When tricarbonyl(trimethylenemethane)ruthenium adsorbed on a full inhibitor layer of (dimethylamino)dimethyl(3,3,3-trifluoropropyl)silane (bound by SiMe2(C2H4CF3)(NMe2) + H* → SiC5H10F3* + C2H7N; 2.1 per nm²), less one molecule per cell, on amorphous SiO2 with 4.1×10¹⁴ OH/cm² (surface cell area 1.45 nm²) is calculated with ωB97M-V//r2SCAN+rVV10 (remark: not checked against measurements; one patch of a glass that a learned potential made; the slab has a lower form), the E_ads of the molecule (negative = bound) is -0.75 eV.
We ran optB88-vdW//r2SCAN+rVV10 on H2 adsorbed on a full inhibitor layer of 1,3-dimethylimidazol-2-ylidene (bound by IMe → C5H7N2* + ½ H2; 3.4 per nm²) on clean Cu(111) (surface cell area 1.48 nm²) (remark: r2SCAN+rVV10 missed its lab check on layers' densities and losses) and found that its E_ads of the molecule (negative = bound) is -0.09 eV.
When bis(tert-butylimido)bis(dimethylamido)molybdenum adsorbed on a full inhibitor layer of butanethiol (bound by BuSH → C4H9S* + ½ H2; 6.1 per nm²) on clean W(110) (surface cell area 1.48 nm²) is calculated with r2SCAN+rVV10 (remark: not checked against measurements), the E_ads of the molecule (negative = bound) is -0.58 eV.
We ran r2SCAN+rVV10 on Mo(CO)6 adsorbed on a full inhibitor layer of benzotriazole (bound by benzotriazole → C6H4N3* + ½ H2; 5.0 per nm²), less one molecule per cell, on clean (100)-oriented TiN surface (surface cell area 1.78 nm²) (remark: not checked against measurements) and found that its E_ads of the molecule (negative = bound) is -0.39 eV.
When MoO2Cl2 adsorbed on a full inhibitor layer of aniline (bound by aniline + OH* → C6H6N* + H2O; 3.6 per nm²), less one molecule per cell, on native cobalt oxide, modelled as wurtzite CoO(0001) with 5.7 bridging OH/nm² (surface cell area 1.40 nm²) is calculated with HSE06-D3(BJ)//r2SCAN+rVV10 (remark: not checked against measurements; includes a rearrangement of the surface), the E_ads of the molecule (negative = bound) is -2.17 eV.
When MoO2Cl2 adsorbed on a full inhibitor layer of butanethiol (bound by BuSH + NH2* → C4H9S* + NH3; 3.4 per nm²) on (2×1)-reconstructed Si(100) with each dimer capped by one NH2 and one H (NH2 groups all on the same side of the row) (surface cell area 1.18 nm²) is calculated with HSE06-D3(BJ)//r2SCAN+rVV10 (remark: not checked against measurements), the E_ads of the molecule (negative = bound) is -0.51 eV.
We ran rev-vdW-DF2//r2SCAN+rVV10 on pentakis(dimethylamido)tantalum adsorbed on bare TaN(100), cubic phase, distorted (surface cell area 1.54 nm²) (remark: not checked against measurements; its electronic state is in doubt; the adsorbed molecule has a nearly broken bond; the ideal slab's distortion is peculiar to this cell) and found that its E_ads of the molecule (negative = bound) is -2.14 eV.
When HfCl4 adsorbed on a full inhibitor layer of butyl(dimethylamino)dimethylsilane (bound by SiMe2(nBu)(NMe2) + H* → SiC6H15* + C2H7N; 2.5 per nm²), less one molecule per cell, on amorphous HfO2 with 6.7×10¹⁴ OH/cm² (surface cell area 1.19 nm²) is calculated with rev-vdW-DF2//r2SCAN+rVV10 (remark: not checked against measurements; includes a rearrangement of the surface; one patch of a glass that a learned potential made), the E_ads of the molecule (negative = bound) is -1.39 eV.
We ran rev-vdW-DF2//r2SCAN+rVV10 on dicarbonyl(cyclopentadienyl)cobalt adsorbed on a full inhibitor layer of butanethiol (bound by BuSH → C4H9S* + ½ H2; 6.1 per nm²) on clean Co(0001) (surface cell area 1.47 nm²) (remark: not checked against measurements) and found that its E_ads of the molecule (negative = bound) is -0.30 eV.
We ran rev-vdW-DF2//r2SCAN+rVV10 on H2O adsorbed on a full inhibitor layer of ethanol (bound by EtOH + OH* → C2H5O* + H2O; 3.4 per nm²) on amorphous MoO3 with 4.1 OH/nm² (model of the native oxide on Mo) (surface cell area 1.46 nm²) (remark: r2SCAN+rVV10 missed its lab check on layers' densities and losses; one patch of a glass that a learned potential made) and found that its E_ads of the molecule (negative = bound) is -0.35 eV.
We ran rev-vdW-DF2//r2SCAN+rVV10 on HfCl4 adsorbed on a full inhibitor layer of aniline (bound by aniline → C6H6N* + H*; 1.7 per nm²) on clean (110)-oriented RuO2 surface (surface cell area 1.18 nm²) (remark: not checked against measurements; its electronic state is in doubt; r2SCAN+rVV10's magnetism here may be an artefact) and found that its E_ads of the molecule (negative = bound) is -2.55 eV.
We ran optB88-vdW//r2SCAN+rVV10 on tricarbonyl(trimethylenemethane)ruthenium adsorbed on a full inhibitor layer of (dimethylamino)trimethylsilane (bound by SiMe3(NMe2) + H* → SiC3H9* + C2H7N; 2.3 per nm²) on hydroxylated rutile SnO2(110) (4.7 terminal and 4.7 bridging OH per nm²) (surface cell area 1.29 nm²) (remark: not checked against measurements; sensitive to the slab's thickness) and found that its E_ads of the molecule (negative = bound) is -0.52 eV.